DFT results

AlYB₄ (No. 65)
functional: r2SCAN
density: 4.32 g/cm³
energy above competing phases: 15 meV/atom
cohesive energy: 5.95 eV/atom
states at Fermi level: 0.12 per eV per atom

SmAgUO5 (P4/nmm)
functional: r2SCAN
density: 8.84 g/cm³
energy above competing phases: 250 meV/atom
states at Fermi level: 0.29 per eV per atom

Sc₃BSe₆ (No. 2)
functional: r²SCAN+rVV10
formation energy: -1.45 eV per atom

C15 Ni₂Sc, (3 1 1) slab, NSP calculation
functional: r2SCAN
work function: 3.91 eV

CoS (No. 129), (0 0 1) slab
functional: r²SCAN+rVV10
work function: 4.76 eV
observed: CoS (P63/mmc): work function = 4.21 eV (powder, UPS)

WNF (No. 55)
functional: r2SCAN
density: 9.09 g/cm³
energy above competing phases: 318 meV/atom
cohesive energy: 5.67 eV/atom
states at Fermi level: 0.39 per eV per atom

tetragonal spinel Rh₂CuO₄
functional: HSE06
formation energy: -0.85 eV per atom

MgBeS2 (I-42d)
functional: r²SCAN+rVV10
theoretical least direct gap: 3.57 eV